r2SCAN + Landauer transport run on W at the Σ11 (113)[1-10] STGB in fcc Rh, solute in place of Rh, solute density per area 8.35 nm⁻² (remark: this method missed its lab check on pure metals' clean boundaries; the solute hardly binds there; the solute's site lies off the boundary plane; may not be converged) finished: excess specific resistance relative to the clean boundary = 0.555 fΩ m², AR = 0.749 fΩ m², average electron reflection coefficient = 63.8 %, specific Landauer conductance (per unit area) = 0.8521 ×10¹⁵ S/m²
PBEsol+SOC + Landauer transport run on fcc Ir Σ9 (221)[1-10] symmetrical tilt grain boundary containing Si, interstitial, 4.51 solute atoms/nm² (remark: the same calculation in r2SCAN missed its lab check on pure metals' clean boundaries; may not be converged) finished: excess specific resistance relative to the clean boundary = 0.052 fΩ m², AR = 0.724 fΩ m², average electron reflection coefficient = 57.5 %, specific Landauer conductance (per unit area) = 0.7951 ×10¹⁵ S/m²
r2SCAN + Landauer transport run on hcp Ru Σ7 (21-30)[0001] symmetric tilt GB with Cl at the boundary, solute in place of Ru, solute density per area 3.28 nm⁻² (remark: this method missed its lab check on pure metals' clean boundaries; the solute changed the boundary's structure) finished: excess specific resistance relative to the clean boundary = 0.416 fΩ m², AR = 0.992 fΩ m², average electron reflection coefficient = 59.2 %, specific Landauer conductance (per unit area) = 0.5970 ×10¹⁵ S/m²
LAK + Landauer transport run on P substituting for Al at the Σ3 (112)[1-10] symmetric tilt grain boundary in L12 Al3Sc, 0.61 solute atoms per nm² (remark: the same calculation in r2SCAN missed its lab check on pure metals' clean boundaries; may not be converged) finished: excess specific resistance relative to the clean boundary = 0.020 fΩ m², AR = 1.80 fΩ m², average electron reflection coefficient = 50.2 %, specific Landauer conductance (per unit area) = 0.2793 ×10¹⁵ S/m²
PBEsol + Landauer transport run on Mg at the Σ9 (114)[1-10] symmetric tilt grain boundary in bcc Mo, substituting for Mo, 4.75 solute atoms per nm² (remark: the same calculation in r2SCAN missed its lab check on pure metals' clean boundaries; may not be converged) finished: excess specific resistance relative to the clean boundary = 0.239 fΩ m², AR = 1.08 fΩ m², average electron reflection coefficient = 57.7 %, specific Landauer conductance (per unit area) = 0.5354 ×10¹⁵ S/m²
LAK + Landauer transport run on substitutional Si on the Ru site at the Σ5(210)[001] symmetric tilt grain boundary of CsCl-type RuAl, 2.51 solute atoms/nm² (remark: the same calculation in r2SCAN missed its lab check on pure metals' clean boundaries; the solute changed the boundary's structure; may not be converged) finished: excess specific resistance relative to the clean boundary = 0.76 fΩ m², AR = 2.70 fΩ m², average electron reflection coefficient = 78.2 %, specific Landauer conductance (per unit area) = 0.2894 ×10¹⁵ S/m²
PBEsol + Landauer transport run on Mn at the Σ11 (113)[1-10] symmetric tilt grain boundary in fcc Cu, substituting for Cu, 4.72 solute atoms per nm² (remark: the same calculation in r2SCAN missed its lab check on pure metals' clean boundaries; what a magnetic solute adds depends strongly on the functional; may not be converged) finished: excess specific resistance relative to the clean boundary = 0.201 fΩ m², AR = 0.266 fΩ m², average electron reflection coefficient = 23.2 %, specific Landauer conductance (per unit area) = 0.8730 ×10¹⁵ S/m²
r2SCAN + Landauer transport run on Cu substituting for Ni at the Σ3 (111)[1-10] symmetric tilt grain boundary in CsCl-type NiAl, 7.04 solute atoms per nm² (remark: this method missed its lab check on pure metals' clean boundaries; may not be converged) finished: excess specific resistance relative to the clean boundary = 0.091 fΩ m², AR = 0.790 fΩ m², average electron reflection coefficient = 46.0 %, specific Landauer conductance (per unit area) = 0.5824 ×10¹⁵ S/m²